First-principles data

Task: estimate the LDA result for In6Bi2SbTe2Se (#8) (remark: doubtful: it includes the strain energy of another functional's geometry).
Answer: ΔH_mix relative to In6Sb3Te2Se (C2/m) and In6Bi3Te2Se (C2/m) -0.620 meV per atom

Q: What does HSE06 give for In6BiSb2Te2Se (C2/m) (remark: doubtful: the cell and its end members may not have kept one structure)?
A: The ΔH_mix relative to In6Sb3Te2Se (C2/m) and In6Bi3Te2Se (C2/m) is -0.605 meV per atom.